Ag6MnF12 (#148)
functional: DFT-r2SCAN
magnetic moment: 0.05 μB per atom

RhCd4 (Im-3m)
functional: DFT-r2SCAN
magnetic moment: 0.00 μB per atom